First-principles data

Crystal; Space group; System; Functional; Remark; Result; experimental value
K2NiF4-type Ba2ZrO4; -; Zn atom occupying a Zr lattice site, 1-in-5 replacement; PET-OMat-S+D3(BJ) (machine-learned potential); -; substitutional energy 9.40 eV; -
Ni2AgAl3; P3m1; neutral Al vacancy (site 2 of 3), 24-atom cell; optB86b-vdW; -; DOS near E_F (about ±0.4 eV) 0.555 states/eV per atom; -
AgAu3Hg2O8; P-1; -; GGA-PBEsol; doubtful; hole conductivity effective mass (directional harmonic mean) 3.349 m_e; -
InGa5P2As4; Cm; neutral antisite In on the As sublattice (site 1 of 4), supercell size: 36 atoms; HSE; -; "calculated widest gap in the density of states around E_F 0.522 eV; calculated gap between the highest occupied and lowest unoccupied levels 0.000 eV"; -
(11-20)-oriented LaCuS2 surface; P3m1; 12.1 Å thick film; r2SCAN+rVV10; -; electron affinity (EA) 2.37 eV; -
Y3Ru2Ni; P4/mmm; neutral antisite Ru on the Y sublattice (8-fold site), supercell size: 24 atoms; r²SCAN; -; "mean outward NN displacement Δr around the defect -0.256 Å; maximum host-atom displacement 0.348 Å"; -
HfZr3VN5; I4mm; -; PBEsol+DMFT; not the ground state; "maximum PM-phase persistent d-shell moment 2.279 Bohr magnetons; largest instantaneous d-shell magnetic moment 2.596 Bohr magnetons"; -
Ca2Ni3P4; P-4m2; Co substituting for Ni (site 1 of 3), 1 in 12; GGA-PBEsol; -; DOS near E_F (about ±0.4 eV) 0.519 states/eV per atom; -
Hf2Cu3Ga; Fmmm; neutral Hf vacancy defect (next to 8 Cu, 4 Ga and 2 Hf), 36 atoms per supercell, pure elements as reference; GGA-PBEsol; -; formation enthalpy 2.45 eV; -
PtCuAl6; Pmmm; Au atom occupying a Pt lattice site, dopant: Au, 16.7%; HSE; -; DOS near E_F (about ±0.4 eV) 0.286 states/eV per atom; -
face-centered cubic Au; -; substitutional Mg impurity, 1-in-27 replacement; PET-OMat-S (machine-learned potential); -; substitutional energy -1.84 eV; -
(110)-oriented Ta2WMn surface; P4/mmm; 4.4 Å thick film; PBEsol+SOC; -; specific surface energy 3.00 J/m²; -
ordered GaGeTe0.25S0.75; Pm; -; TASK; -; average electron effective mass 0.21 m_e; -
Hf3SnO8; P2; S atom occupying an O lattice site (site 1 of 4), 1-in-16 replacement; HSE; -; "calculated widest gap in the density of states around E_F 3.934 eV; calculated gap between the highest occupied and lowest unoccupied levels 3.934 eV"; -
Mg2CdHgTe4; P3m1; Bi substituting for Hg, 1 in 4; WC; doubtful: the moment doesn't fit the electron count, so bands are partly filled on this k-mesh; "total spin moment m_s of the cell 0.667 Bohr magnetons; highest spin magnetic moment among all atomic sites 0.354 Bohr magnetons"; -
VSb3Se8; R-3m; free-standing 2D crystal, 1-layer; v2-sregTM; -; total magnetic moment per atom 0.15 μB per atom; -
ScCuGa2; P4/mmm; -; HSE; -; DOS near E_F (about ±0.4 eV) 0.405 states/eV per atom; -
(11-20)-oriented ordered Ga0.25Al0.75As0.25Sb0.75 surface; P3m1; 4.3 Å thick film; DFT-LDA; -; ionisation energy 5.51 eV; -
(010)-oriented WCrO4 surface; Cmmm; 6.7 Å thick film; r²SCAN; not the ground state; total magnetic moment per atom 0.67 μB per atom; -
ordered Cd0.6Hg0.4S0.8Se0.2; I-4m2; -; Stillinger-Weber (force field); -; lowest optical phonon frequency at Γ (imaginary shown as negative) 49.25 cm-1; -
Sb4SeTe5; P2/m; sheet, 2 layers; DFT-LDA; -; electron affinity (EA) 4.47 eV; -
(001)-oriented rocksalt GaP surface; Fm-3m; 10.2 Å thick film; r²SCAN; -; WF 4.80 eV; GaP (F-43m): work function = 4.8 eV
cubic perovskite SrSiO3; -; Sn atom occupying a Si lattice site, 1-in-8 replacement; SG4; -; substitutional energy 3.32 eV; -
(110)-oriented SrScAgSSe2 surface; Cmcm; 11.5 Å thick film; HSE; -; calculated E_g 2.32 eV; -
(010)-oriented Ba6NO3F2 surface; C2/m; 11.7 Å thick film; vdW-DF3-opt2; doubtful: it includes the strain energy of another functional's geometry; specific surface energy 0.49 J/m²; -
Hf4Cu3AgGe8; I-42m; -; PET-OMAD-S (machine-learned potential); -; "polycrystalline shear modulus in the Voigt-Reuss-Hill approximation 64.24 GPa; VRH Young's modulus 163.8 GPa; Γ-point frequency of the computational cell's topmost phonon branch 245.0 cm-1; mixing energy relative to HfCuGe2 and HfAgGe2 in the P4/nmm structure 13.71 meV/atom; Poisson's ratio from the Hill-averaged bulk and shear moduli 0.275; aggregate compressional wave velocity V_P 4.505 km/s"; -
Hf3VC2As2; P3m1; neutral V-on-Hf antisite (site 2 of 3), 32-atom cell, from the pure elements; HSE; doubtful: it includes the strain energy of another functional's geometry; formation enthalpy 1.43 eV; -
(11-20)-oriented TaMoN2 surface; P-3m1; 8.6 Å thick film; GGA-PBEsol; -; specific surface energy 2.71 J/m²; -
Sc8PdCu2; C2/m; -; PET-MAD-S 1.6 (machine-learned potential); -; ΔE_f -0.28 eV/atom; -
(110)-oriented K2Pd2CoS4 surface; Fmmm; 5.3 Å thick film; r²SCAN; -; "avg. NN distance r_NN 2.440 Å; slab thickness d between the centres of the outermost atoms 5.951 Å; shortest interatomic distance 2.230 Å"; -
ScSbSe3; R3m; free-standing 2D crystal, 1-layer; DFT-LDA; doubtful; ionisation energy 6.36 eV; -
IrCu3; P4/nmm; (100) surface, 5.4 Å film; GGA-PBEsol; -; DOS near E_F (about ±0.2 eV) 0.801 states/eV per atom; -